| Crystal | Symmetry | System | Method | Remark | net spin moment [μB/atom] | lab value |
|---|---|---|---|---|---|---|
| alpha-Fe2O3 | - | at a pressure of 10 GPa | WC | doubtful: the result may owe much to the strain of another method's geometry | 0.40 | Fe2O3 (α (hematite), R-3c) at ambient pressure: saturation moment per atom = 0.002 μB (in a saturating field, along perpendicular to [111], weak ferromagnetic moment of canted antiferromagnet) |
| Pt5Fe | P4/mmm, tetragonal | 120° spin spiral | AM05 | - | 0.00 | - |
| Co4FeCr3 | I4/mmm, tetragonal | - | GGA-PBEsol | doubtful | 0.00 | - |
| Mn3CrMo4 | P4/mmm, tetragonal | +3% isotropic strain within the (001) plane | mBEEF | doubtful | 0.61 | - |
| InFe2 | P-3m1, trigonal | - | r²SCAN | - | 1.72 | - |
| U3RuRh2Sn3 | P-6 | +1.5% biaxial strain in the (0001) plane | r²SCAN | doubtful | 0.70 | - |
| MoCoPt2 | Pmm2 | spins 90° spiral | HSE | - | 0.00 | - |
| CuCoTi2 | P4/mmm, tetragonal | - | GGA-PBEsol | - | 0.11 | - |
| RuRh2Sr2 | Immm, orthorhombic | - | MVS | - | 0.36 | - |
| TiCrN2 | Cm, monoclinic | - | OFR2 | - | 0.00 | - |
| CuGdF6 | R-3m, rhombohedral | - | GGA-PBEsol | - | 1.12 | - |
| In2Ce2La | Imm2, orthorhombic | uniaxial strain ∥ [100]: +0.8% | GGA-PBEsol | - | 0.27 | - |
| Ni7Co2Fe3 | C2, monoclinic | +1% isotropic strain within the (001) plane | GGA-PBEsol | - | 1.31 | - |
| Rh2UGe2 | I4/mmm, tetragonal | uniaxial strain ∥ [100]: +1.6% | GGA-PBEsol | - | 0.00 | - |
| MnCoFe2 | P4/mmm | +1.5% uniaxial strain along [001], other dimensions held | GGA-PBEsol | - | 1.86 | - |
| NiCo2W | I-4m2, tetragonal | - | LDA | - | 0.20 | - |
| Al4Fe5Mn | P4/mmm, tetragonal | - | optB86b-vdW+SOC | - | 0.38 | - |
| PtCo4 | I4/m, tetragonal | 120° spin spiral | LDA | - | 0.00 | - |
| RuGaCl6 | R-3 | +3% biaxial strain in the (0001) plane, other dimensions held | GGA-PBEsol | - | 0.12 | - |
| Ni5B2 | Cmmm | spins alternating (100) planes | GGA-PBEsol | - | 0.00 | - |
| PuSi2 | P6/mmm, hexagonal | - | WC+SOC | not the ground state | 1.57 | - |
| Al3PtMn2 | Pmmm, orthorhombic | 90° spin spiral | HSE | - | 0.00 | - |
| SnCoMn | I4mm, tetragonal | - | WC | - | 1.55 | SnCoMn (Ni2In type, P63/mmc): saturation moment per atom = 0.7 μB |
| VCo | Pm-3m, cubic | - | SCAN | - | 0.99 | - |
| ZnMn | P4/mmm, tetragonal | up-up-down spin configuration | PBEsol+SOC | - | 0.43 | - |
| VNaO2 | P2/c, monoclinic | - | GAM | - | 0.00 | - |
| PbPu3 | P4mm, tetragonal | - | PBEsol+SOC | - | 0.00 | - |
| CaMnO3 | Cmcm | - | LDA+U | - | 0.60 | - |
| BiFe2NaO6 | R3, rhombohedral | ferromagnetic | LAK | - | 0.80 | - |
| CoRb2F4 | I4/mmm, tetragonal | uniaxial strain ∥ [110]: -1% | r²SCAN | - | 0.43 | - |
| Co2NpGe2 | I4/mmm, tetragonal | - | r²SCAN | doubtful: the cell isn't fully relaxed | 0.91 | - |
| NiCo2Rh | Pmm2, orthorhombic | (001) plane strained biaxially by +1.5%, remaining dimensions unchanged | LDA | - | 1.14 | - |